crystal	symmetry	system	lab value	theory	remark	result
MoRe3S4Te4	R3m	Bi substituting for Te (next to 3 Re), 1 in 8	-	DFT (PBE)	-	a 7.285 angstrom; cell length c 17.53 angstrom; average distance from the impurity site to the 3 nearest atoms 2.899 angstrom; per-atom volume change ΔV/V$_{0}$ 1.065 %
PtPd$_{3}$GeSi$_{3}$	Pm, #6	-	-	DFT (PBEsol)	-	formation enthalpy -0.62 eV per atom
gallium aluminum nitride (GaAlN$_{2}$)	R3m, #160	-	-	DFT (PBE)	-	computed band gap 2.80 eV
gallium aluminum arsenide (Ga$_{2}$AlAs$_{3}$)	I$\bar{4}$m2, #119	-	-	DFT (LDA)	doubtful: it includes the strain energy of another functional's geometry	formation enthalpy -0.34 eV per atom
Bi2Sb4Se6Te3	-	S substituting for Se (next to 3 Sb) in a sheet, 1 in 12	-	revTPSS	-	computed largest energy gap near the Fermi level 0.879 eV; computed E$_{gap}$ (HOMO-LUMO) 0.879 eV
YTaO4	I-4m2	(100) surface, 8.0 Å film	-	MS2	-	ionisation energy 6.69 eV
GaIn$_{3}$P$_{2}$As$_{2}$	Pm, #6	-	-	PET-OMAD-S (machine-learned potential)	-	bulk modulus B 61 GPa
TiSSe	R3m, #160	2D sheet, 2 layers thick	-	DFT (r2SCAN)	doubtful: the smearing may have much effect on the result	ionisation energy 6.49 eV
scandium indium aluminum nitride (ScInAl$_{2}$N$_{4}$)	P3m1, #156	neutral In-on-Sc antisite, supercell size: 32 atoms, reference: pure elements	-	DFT (PBE)	doubtful: it includes the strain energy of another functional's geometry	E$_{f}$ 4.09 eV
gallium aluminum phosphide (GaAlP$_{2}$)	Pmc2$_{1}$, #26	(010) surface, 13.3 Å thin film	-	PW91	-	electron affinity χ 3.84 eV
WZ AlAs	-	(10$\bar{1}$0) surface, 7.0 Å thin film	bulk AlAs (zincblende, F-43m): band gap = 2.15 eV (298 K)	HSE03	-	computed band gap 2.13 eV
alpha-Ge	-	(111) surface, slab thickness 16.6 Å, H-passivated	-	DFT (LDA)	-	ionisation energy 3.89 eV
hafnium zirconium oxide (HfZrO$_{4}$)	Pmmn, #59	(010) surface, 3.6 Å thin film	-	HSE06@PBE	-	computed band gap 5.54 eV
molybdenum thallium telluride (Mo$_{3}$TlTe$_{3}$)	P6$_{3}$/m, #176	Zn atom occupying a Tl lattice site, 1/4 substitution	-	DFT (PBEsol)	-	substitution energy E$_{sub}$ 1.04 eV
strontium calcium silicide (Sr$_{3}$CaSi$_{8}$)	C222, #21	-	-	DFT (PBE)	doubtful: it includes the strain energy of another functional's geometry	formation enthalpy -0.42 eV per atom
Li4TaBiNb2O12	R3	-	-	DFT (PBEsol)	-	electron effective mass m* 2.37 mₑ
barium cadmium oxide (BaCd$_{3}$O$_{4}$)	Pm$\bar{3}$m, #221	-	-	MACE-MPA-0 (machine-learned potential)	-	average volume per atom 15.8 Å³/atom
WGeSi	Fmm2, #42	(010) surface, 20.9 Å thin film	-	DFT (PBE)	-	average nearest-neighbour interatomic distance 2.598 angstrom; distance between the top and bottom atomic planes of the slab 19.20 angstrom; shortest interatomic distance 2.519 angstrom
ZrO2	P42/nmc	N substituting for O, 12.5% N	undoped ZrO2 (tetragonal, P42/nmc): band gap = 5.8 eV	DFT (PBE)	-	computed largest energy gap near the Fermi level 1.450 eV; computed E$_{gap}$ (HOMO-LUMO) 0.540 eV
CaMg$_{2}$Bi$_{2}$ intermetallic	P$\bar{3}$m1, #164	Sb atom occupying a Bi lattice site, 1/12 substitution	-	DFT (r2SCAN)	-	a 4.739 angstrom; cell length c 7.693 angstrom; average distance from the impurity site to the 7 nearest atoms 3.061 angstrom; per-atom volume change ΔV/V$_{0}$ -0.471 %
titanium sulfide (TiS$_{2}$)	P$\bar{3}$m1, #164	2D sheet, 3 layers thick	-	DFT (LDA)	doubtful	electronic DOS in a window of about ±0.2 eV centered on the Fermi energy 0.184 states/eV per atom
CdPbSSe	R3m, #160	(11$\bar{2}$0) surface, 8.2 Å thin film	-	optB86b-vdW	-	electron affinity χ 3.78 eV
tungsten molybdenum telluride (WMoTe$_{4}$)	-	neutral Mo-on-W antisite in a sheet, biaxial strain ε$_{∥}$ = +0.8%, cell size 36 atoms	-	DFT (PBE)	-	out-of-plane distance between the outermost atoms 3.607 angstrom; average outward movement of the atoms coordinating the defect site -0.003 angstrom; maximum atomic displacement in the host lattice 0.005 angstrom
In$_{2}$TeSe	R3m, #160	-	-	MACE-MPA-0+D3(BJ) (machine-learned potential)	-	average volume per atom 32.4 Å³/atom